1. ordered Hg₀.₅Cd₀.₅Te (space group Pmn2₁, No. 31), self-trapped hole (STH): r²SCAN+rVV10 (remark: no self-trapped carrier was found) trapping energy E_trap 0.00 eV
2. Cd4ZnS5 (space group R3m), self-trapped electron: r2SCAN (remark: no self-trapped carrier was found) trapping energy E_trap 0.00 eV
3. K2MgH4 (space group I4/mmm), self-trapped hole: r2SCAN trapping energy E_trap 0.43 eV, energy level above the valence band maximum 3.39 eV, strain energy of the distorted lattice 2.96 eV
4. hexagonal diamond Si (space group P6₃/mmc, No. 194), self-trapped hole (STH): r2SCAN (remark: no self-trapped carrier was found) trapping energy E_trap 0.00 eV
5. Pb5Ti5O14 (space group P1), self-trapped electron: r2SCAN trapping energy E_trap 0.10 eV, level depth from the CBM (E_CBM − E) 0.52 eV, strain energy of the distorted lattice 0.42 eV
6. Ra₂B₅O₉I (space group Pnn2, No. 34), self-trapped hole (STH): r2SCAN trapping energy E_trap 0.87 eV, energy level above the valence band maximum 2.19 eV, strain energy of the distorted lattice 1.32 eV, migration barrier 0.41 eV
7. CaZnOS (space group P63mc), self-trapped hole: r2SCAN (remark: no self-trapped carrier was found) trapping energy E_trap 0.00 eV
8. Ga3O3(PO4) (space group R3m), self-trapped hole: r2SCAN trapping energy E_trap 0.89 eV, energy level above the valence band maximum 2.32 eV, strain energy of the distorted lattice 1.43 eV, migration barrier 0.47 eV
9. skutterudite CoAs3 (space group Im-3), self-trapped hole: r2SCAN (remark: no self-trapped carrier was found) trapping energy E_trap 0.00 eV
10. ordered ZnSnAs₀.₅P₁.₅ (space group C2, No. 5), self-trapped hole (STH): r2SCAN (remark: no self-trapped carrier was found) trapping energy E_trap 0.00 eV
11. Cd₂OSe (space group I-42d, No. 122), electron trapped by its own lattice distortion: r2SCAN (remark: no self-trapped carrier was found) trapping energy E_trap 0.00 eV
12. defect chalcopyrite HgAl₂Se₄ (space group I-4, No. 82), self-trapped hole (STH): r2SCAN trapping energy E_trap 0.24 eV, energy level above the valence band maximum 0.99 eV, strain energy of the distorted lattice 0.75 eV
13. YIrF₆ (space group R-3, No. 148), electron trapped by its own lattice distortion: r2SCAN trapping energy E_trap 1.69 eV, level depth from the CBM (E_CBM − E) 3.25 eV, strain energy of the distorted lattice 1.56 eV
14. chalcopyrite LiAlTe₂, self-trapped hole (STH): r²SCAN+rVV10 (remark: no self-trapped carrier was found) trapping energy E_trap 0.00 eV
15. wadsleyite (Mg₂SiO₄) (space group Imma, No. 74), electron trapped by its own lattice distortion: r2SCAN (remark: no self-trapped carrier was found) trapping energy E_trap 0.00 eV
16. CuZnGaSe₃ (space group Cm, No. 8), electron trapped by its own lattice distortion: r2SCAN (remark: no self-trapped carrier was found) trapping energy E_trap 0.00 eV